Formula, Symmetry, Method, Lowest zone-center optical phonon frequency (negative if imaginary) [cm⁻¹]
Fe2NiAlC, P4/mmm, DFT (LDA), 149.2